First-principles data

[DFT-PBEsol] CoFe2Pt (P4/mmm) (remark: not the ground state): total magnetic moment per atom = 0.00 μ_B/atom
[WC] CsKFe4As4 (Cmmm), -2.25% uniaxial strain along [100]: total magnetic moment per atom = 0.32 μ_B/atom
[PBE+U] NbNiO3 (P1, no. 1): total magnetic moment per atom = 0.22 μ_B/atom
[PBE+U] K3Mn6O13 (C2/m, no. 12): total magnetic moment per atom = 0.86 μ_B/atom
[DFT-PBEsol] Ru3Cu2 (P-3m1): total magnetic moment per atom = 0.18 μ_B/atom
[PBE+D3(BJ)] Mo2ReS8W (P3m1, no. 156), (0001) plane strained biaxially by +1%: total magnetic moment per atom = 0.04 μ_B/atom
[DFT (r2SCAN)] half-Heusler HoNiSb: total magnetic moment per atom = 1.28 μ_B/atom
[DFT (r2SCAN)] Co3InN (Pm-3m, no. 221), FM state: total magnetic moment per atom = 0.65 μ_B/atom
[PBE0] BiMn2VO7 (Cm): total magnetic moment per atom = 0.73 μ_B/atom
[DFT-PBEsol] Al2Co2Cu (R-3m, no. 166), ε_biax = -3.6% in the (0001) plane, all other strains zero: total magnetic moment per atom = 0.32 μ_B/atom
[DFT-PBEsol] FeIn2Ru (P4/mmm, no. 123), pressure: 6 GPa (remark: doubtful): total magnetic moment per atom = 0.50 μ_B/atom
[DFT (r2SCAN)] body-centered cubic Ni: total magnetic moment per atom = 0.61 μ_B/atom [observed: Ni (bcc, Im-3m): saturation moment per atom = 0.52 μB (film, grown on GaAs(100), thickness up to 3.5 nm)]
[DFT (r2SCAN)] CoIrRu2 (P3m1, no. 156), (0001) plane strained biaxially by +1%: total magnetic moment per atom = 0.52 μ_B/atom
[LDA+U] MnAs2O6 (P-31m): total magnetic moment per atom = 0.56 μ_B/atom
[DFT-PBE] CoFe4Ni2Pd (Amm2, no. 38), (001) plane strained biaxially by +4.5%: total magnetic moment per atom = 1.83 μ_B/atom
[DFT-PBE] EuO2Sr (P2/m, no. 10): total magnetic moment per atom = 1.75 μ_B/atom